Calculations on an extra Co atom in porous organosilicate glass (SiCOH) with two methyl groups to three Si (charge q = +1, E$_F$ − E$_{VBM}$ = E$_g$/2, mean of the per-cell minimum-energy sites) with r²SCAN (remark: not checked against measurements; the glass is a bond-switching model) yield a solution energy (against bulk Co) of 2.87 eV and a solution energy (against a free Co atom) of -1.75 eV. Calculations on an extra Ga atom in amorphous silicon oxycarbide with 9% C and no H (charge +1, Fermi level at mid-gap, mean over cells' lowest sites) with DD-PBE0 on r2SCAN geometries (remark: not checked against measurements; the glass is a bond-switching model) yield a solution energy (against a free Ga atom) of -1.95 eV. Calculations on one triplet O2 molecule in amorphous HfSiO4 (at one cell's lowest site, centred 3.1 Å from the nearest atom of the undisturbed glass, closest contact O to Hf 2.78 Å) with rev-vdW-DF2 on r2SCAN+rVV10 geometries (remark: not checked against measurements; a learned potential made the glass; bonds of the glass change; the search can miss sites where the gas takes an electron or reacts) yield a solution energy (from the free gas, negative if bound) of -0.31 eV. With PBEsol on r2SCAN geometries, we obtain for interstitial Co in VN in P-6m2 (remark: not checked against measurements) a solution energy (against bulk Co) of 7.21 eV. With RPBE on r2SCAN geometries, we obtain for a single interstitial Ta atom in a-Ti$_{42}$Si$_8$N$_{50}$ (relaxed from the largest voids, site-averaged) (remark: not checked against measurements; a learned potential made the glass) a solution energy (against bulk Ta) of 0.01 eV. With PBEsol on r2SCAN geometries, we obtain for one Sb interstitial in organosilicate glass (SiCOH) with one CH3 per Si (charge q = +2, E$_F$ − E$_{VBM}$ = E$_g$/2, mean of the per-cell minimum-energy sites) (remark: not checked against measurements; the glass is a bond-switching model) a solution energy (against bulk Sb) of 5.64 eV and a solution energy (against a free Sb atom) of 2.54 eV. With PBEsol on r2SCAN geometries, we obtain for an interstitial Rh atom in amorphous hydrogenated silicon nitride, a-SiN:H, containing 20 at.% H (charge q = +2, E$_F$ − E$_{VBM}$ = E$_g$/2, mean of the per-cell minimum-energy sites) (remark: not checked against measurements; the glass is a bond-switching model; the glass settled further in some cells; the guest binds to a flaw of the glass in some cells) a solution energy (against bulk Rh) of 3.61 eV and a solution energy (against a free Rh atom) of -3.06 eV. With PBEsol on r2SCAN geometries, we obtain for a copper interstitial (Cu$_{i}$) in Ta$_4$N$_5$ in I4/m (remark: not checked against measurements) a solution energy (against bulk Cu) of 2.41 eV. Calculations on one CO2 molecule in porous organosilicate glass (SiCOH) with two methyl groups to three Si (modelled as Si27C18O45H54) (at one cell's lowest site, centred 2.64 Å from the nearest atom of the undisturbed glass, closest contact O to H 2.58 Å) with r2SCAN+rVV10 (remark: not checked against measurements; the glass is a bond-switching model) yield a solution energy (from the free gas, negative if bound) of -0.39 eV and a zero-point correction to the solution energy of 0.02 eV. With optB86b-vdW on r2SCAN geometries, we obtain for a zinc-for-aluminum substitution (Zn$_{Al}$) in Al$_3$Ti in I4/mmm (lowest-energy inequivalent site, rich limits bounded by the elemental phases or spontaneous vacancy formation, competing compounds not considered) (remark: not checked against measurements) a solution energy (Ti-rich, Zn from bulk Zn) of -0.04 eV and a solution energy (Al-rich, Zn from bulk Zn) of 0.49 eV. With PBEsol on rescaled r2SCAN geometries, we obtain for the V_Al–P complex in AlIr in Pm$\bar{3}$m (P coordination: 8 Ir + 6 Al, incl. E$_f$ of the Al vacancy, μ_P from P2(g), μ_Al from elemental Al) (remark: not checked against measurements; the real crystal is probably full of vacancies, unlike this ideal one) a solution energy (without zero-point energy) of 2.01 eV and a solution energy (with zero-point energy from r2SCAN) of 2.02 eV. With PBEsol on r2SCAN geometries, we obtain for an interstitial indium impurity in amorphous hydrogenated silicon-rich nitride (SiN:H, 13% H) (charge q = +1, E$_F$ − E$_{VBM}$ = E$_g$/2, mean of the per-cell minimum-energy sites) (remark: not checked against measurements; the glass is a bond-switching model) a solution energy (against bulk In) of 1.14 eV and a solution energy (against a free In atom) of -1.59 eV. With PBEsol on r2SCAN geometries, we obtain for a single interstitial Mg atom in a-AlN (charge q = +2, E$_F$ − E$_{VBM}$ = E$_g$/2, mean of the per-cell minimum-energy sites) (remark: not checked against measurements; a learned potential made the glass; the glass settled further in some cells) a solution energy (against bulk Mg) of -0.21 eV and a solution energy (against a free Mg atom) of -1.92 eV. Calculations on an extra Mo atom in silicon-rich hydrogenated amorphous silicon nitride (SiN:H) with 13% H (charge 0, mean over cells' lowest sites) with r2SCAN+rVV10 on r2SCAN geometries (remark: not checked against measurements; the glass is a bond-switching model) yield a solution energy (against bulk Mo) of 1.97 eV and a solution energy (against a free Mo atom) of -4.02 eV. Calculations on one Xe atom in hydrogenated amorphous silicon carbide (SiC:H) with 42% H (modelled as Si40C44H60) (at one cell's lowest site, centred 2.51 Å from the nearest atom of the undisturbed glass, closest contact Xe to H 2.63 Å) with PBE0-D3(BJ) on r2SCAN+rVV10 geometries (remark: not checked against measurements; the glass is a bond-switching model) yield a solution energy (from the free gas, negative if bound) of -0.04 eV. With RPBE on r2SCAN geometries, we obtain for a nickel-for-nitrogen substitution (Ni$_{N}$) in Ti$_2$N in P4$_2$/mnm (remark: not checked against measurements) a solution energy (against bulk Ni and N2) of 5.42 eV. With r2SCAN+rVV10 on r2SCAN geometries, we obtain for a single interstitial Au atom in a-As$_2$Se$_3$ (charge q = +1, E$_F$ − E$_{VBM}$ = E$_g$/2, mean of the per-cell minimum-energy sites) (remark: not checked against measurements; a learned potential made the glass; the guest binds to a flaw of the glass in some cells) a solution energy (against bulk Au) of 0.27 eV and a solution energy (against a free Au atom) of -3.55 eV. With PBEsol on rescaled r2SCAN geometries, we obtain for the V_Al–N complex in AlTi in P4/mmm (N neighboring 1 Al and 4 Ti, vacancy creation included, reference states: N$_2$(g) for added N, elemental aluminum for removed Al) (remark: not checked against measurements; run without spin, though r2SCAN would give the crystal moments) a solution energy (without zero-point energy) of -0.28 eV and a solution energy (with zero-point energy from r2SCAN) of -0.26 eV. With RPBE on rescaled r2SCAN geometries, we obtain for a carbon interstitial (C$_{i}$) in TaN in P$\bar{6}$m2 (most stable site, C taken from diamond) (remark: not checked against measurements) a solution energy (without zero-point energy) of 5.41 eV. With r2SCAN+rVV10, we obtain for one H2O molecule in amorphous SiOₓ with x = 1.75 (modelled as Si40O70) (at one cell's lowest site, centred 2.82 Å from the nearest atom of the undisturbed glass, closest contact H to O 2.11 Å) (remark: not checked against measurements; the glass is a bond-switching model) a solution energy (from the free gas, negative if bound) of -0.63 eV and a zero-point correction to the solution energy of 0.08 eV. With RPBE on rescaled r2SCAN geometries, we obtain for the N–vacancy complex in Nb in Im$\bar{3}$m (N coordination: 6 Nb, incl. E$_f$(vacancy), N source: NH$_3$, H$_2$ released) (remark: not checked against measurements) a solution energy (without zero-point energy) of 1.12 eV and a solution energy (with zero-point energy from r2SCAN) of 0.71 eV. With RPBE on rescaled r2SCAN geometries, we obtain for C trapped at a vacancy of Ru in RuSi in Pm-3m (C next to 2 Si and 3 Ru, including the vacancy's formation, C taken from CH4 with release of H2, removed Ru referred to the pure element) (remark: not checked against measurements) a solution energy (without zero-point energy) of 5.69 eV and a solution energy (with zero-point energy from r2SCAN) of 5.17 eV. With RPBE on r2SCAN geometries, we obtain for a single interstitial Y atom in a-W$_2$N (relaxed from the largest voids, site-averaged) (remark: not checked against measurements; a learned potential made the glass; the glass settled further at some sites) a solution energy (against bulk Y) of -1.29 eV. Calculations on an extra Ga atom in hydrogenated amorphous silicon nitride (SiN:H) with 20% H (charge +2, Fermi level at mid-gap, mean over cells' lowest sites) with r²SCAN (remark: not checked against measurements; the glass is a bond-switching model; charge or spin leaves the guest in some cells; the guest binds to a flaw of the glass in some cells) yield a solution energy (against bulk Ga) of 3.31 eV and a solution energy (against a free Ga atom) of 0.47 eV.